Calculated properties

We ran DFT (r2SCAN) on Ti3IrO (space group Cmcm) and found that its density ρ is 8.71 g cm⁻³, its ΔE vs. competing phases is 0 meV atom⁻¹, its energy of cohesion is 6.39 eV/atom and its density of states at the Fermi energy is 0.66 per eV per atom. We ran DFT (r2SCAN) on zinc-blende MgTe and found that its static relative permittivity is 7. In the lab, MgTe (β, wurtzite, P63mc) shows a static permittivity of 6.1. We ran DFT (r2SCAN) on CaCd2As2 (space group P-3m1) and found that its density ρ is 5.70 g cm⁻³, its ΔE vs. competing phases is -85 meV atom⁻¹ and its energy of cohesion is 2.74 eV/atom. When it is measured, the density is 5.74 g/cm³ (CaAl2Si2 type, X-ray density, X-ray diffraction). When the Ta3AlC(1 3 0) surface (space group Cmcm) is calculated with DFT (r2SCAN), the WF is 4.5 eV. We ran DFT (r2SCAN) on the Li2SrAg2(1 1 0) surface (space group I4/mmm) and found that its WF is 3.0 eV. We ran r2SCAN+rVV10 on the ordered CdTe0.8S0.2(1 0 0) surface (space group Imm2) and found that its surface energy γ is 0.4 J m⁻². When Sr3Pt3Si (space group C2/m) is calculated with DFT (r2SCAN), the imaginary part of the interband dielectric function averaged over 800–2500 nm is 26.8, the volume-normalized absorption cross-section of a small spherical particle in water, averaged over λ = 700–1350 nm is 7.9 μm² per μm³ and the volume-normalized absorption cross-section of a small spherical particle in water, averaged over λ = 400–700 nm is 19.1 μm² per μm³. We ran HSE06 with spin-orbit coupling where it matters, over all directions on Ti3Sn7O20 (space group Cmmm) (carriers: electrons) and found that its average electron effective mass is 1.70 m_e.